Compound  System  Theory  Remark  C_Q (e²qQ/h) of ¹⁷O [MHz]
non-crystalline InGaZnO4  O atom (bonded to 4 In; 3.55 Å from the defect) at an O vacancy (charge 0; the missing O was bonded to 2 In and 2 Zn; nearest metals In at 1.7 Å, Zn at 1.8 Å, In at 2.4 Å, Ga at 3.0 Å and Zn at 3.5 Å)  LAK on r2SCAN geometries  such values missed their lab check; a learned potential made the glass; includes a lasting rearrangement of the glass  -2.31